{"formula": "zinc-blende GaN", "sg": "F-43m", "xc": "r2SCAN", "a-axis lattice constant [angstrom]": 4.498, "lab value": "a = 4.5 Å (cubic)"}
{"formula": "Ca2IrB", "sg": "R3m", "xc": "r2SCAN", "a-axis lattice constant [angstrom]": 3.668, "lattice parameter c [angstrom]": 23.27}
{"formula": "W3NbS3Se5", "sg": "P3m1", "xc": "r²SCAN+D3(BJ)", "a-axis lattice constant [angstrom]": 3.290, "lattice parameter c [angstrom]": 25.41}
{"formula": "Sn2SiGe3", "sg": "P1", "xc": "r2SCAN", "a-axis lattice constant [angstrom]": 4.197, "b-axis lattice constant [angstrom]": 7.264, "lattice parameter c [angstrom]": 11.08}
{"formula": "Ir3Si", "sg": "I4/mcm", "case": "Bi substituting for Si, 12.5% Bi", "xc": "r2SCAN", "a-axis lattice constant [angstrom]": 5.269, "lattice parameter c [angstrom]": 8.120, "⟨d⟩ from the doped site to its 8 NNs [angstrom]": 2.683, "change in average atomic volume [%]": 2.727}
{"formula": "Cu2Pd3", "sg": "P4/mmm", "xc": "r2SCAN", "a-axis lattice constant [angstrom]": 2.746, "lattice parameter c [angstrom]": 18.04, "calculated density [g/cm³]": 10.90, "avg. NN distance r_NN [angstrom]": 2.628, "smallest interatomic separation [angstrom]": 2.613}
{"formula": "InBiO3", "sg": "Pnma", "case": "Tl_In center, 1/8 substitution", "xc": "HSE06", "a-axis lattice constant [angstrom]": 6.062, "b-axis lattice constant [angstrom]": 8.124, "lattice parameter c [angstrom]": 5.603, "⟨d⟩ from the doped site to its 6 NNs [angstrom]": 2.261, "change in average atomic volume [%]": 0.933}
{"formula": "In", "sg": "I4/mmm", "case": "Pt_In center, 1/32 substitution", "xc": "PBEsol", "remark": "doubtful: the k-mesh, or the interpolation on it, may be too coarse", "a-axis lattice constant [angstrom]": 3.158, "lattice parameter c [angstrom]": 5.068}
{"formula": "Y8S7", "sg": "I4/mmm", "xc": "r2SCAN", "a-axis lattice constant [angstrom]": 7.782, "lattice parameter c [angstrom]": 11.01}
{"formula": "OsOCl2", "sg": "Immm", "case": "F_O center, 1/9 substitution", "xc": "r²SCAN+D3(BJ)", "a-axis lattice constant [angstrom]": 3.589, "b-axis lattice constant [angstrom]": 3.715, "lattice parameter c [angstrom]": 11.09, "⟨d⟩ from the doped site to its 2 NNs [angstrom]": 1.971, "change in average atomic volume [%]": 0.485}
{"formula": "Y4Ge2N", "sg": "I4/mmm", "case": "Sn_Ge center, 1/10 substitution", "xc": "r2SCAN", "a-axis lattice constant [angstrom]": 4.585, "lattice parameter c [angstrom]": 15.36, "⟨d⟩ from the doped site to its 9 NNs [angstrom]": 3.237, "change in average atomic volume [%]": 1.011}
{"formula": "Cs2Sb2Al2O7", "sg": "P-3m1", "case": "K_Cs center, 1/6 substitution", "xc": "r2SCAN", "a-axis lattice constant [angstrom]": 5.713, "lattice parameter c [angstrom]": 8.896, "⟨d⟩ from the doped site to its 19 NNs [angstrom]": 3.526, "change in average atomic volume [%]": -1.073}